Calculated properties

Formula & System & Functional & Remark & Hf 4f7/2 binding energy (referenced to the vacuum level of the adsorbate-free surface, calibrated to one measured line) [eV] \\
\hline
amorphous HfO₂ with a surface fluorine density of 6.7 nm⁻² & surface Hf atom (bonded to 5 O and F, and to Cl of the adsorbate; 3.4 Å below the adsorbate-free surface's top heavy atom) beside reacted Si2Cl6 (split into Cl5FSi2 (with F from the slab, on Hf) and Cl (on Hf)), coverage 0.84 per nm² & r²SCAN ΔSCF on r²SCAN+rVV10 geometries & its lab check passed, but had no case like this; one small patch, and a learned potential made the glass; the surface is metastable, as it has a lower form; its calibration, in a metal, may not carry over; other products may be lower; less sure for a transition metal in a compound & 22.58 \\